the product complex of the gas-phase ligand exchange RuF5 + SiH(CH3)3 → RuHF4 + SiF(CH3)3, quartet by ωB97X-D3(BJ) => distance between the Si and F atoms that become bonded in the reaction 1.67 angstrom, Mayer bond order of the Si–F bond formed in the reaction 0.87
precursor complex in the gas-phase ligand metathesis of AlF$_3$ with SiCl(CH$_3$)$_3$ giving AlClF$_2$ and SiF(CH$_3$)$_3$, calculated as a singlet by ωB97X-D3(BJ) => distance between the Si and F atoms that become bonded in the reaction 3.35 angstrom, Mayer bond order of the Si–F bond formed in the reaction 0.00
gas-phase ligand-exchange TS for HfHF$_3$ + SiH$_4$ → HfH$_2$F$_2$ + SiH$_3$F, singlet reaction channel by ωB97X-D3(BJ) => d(Si–F) of the forming bond 1.79 angstrom, Mayer bond order of the developing silicon–fluorine bond 0.66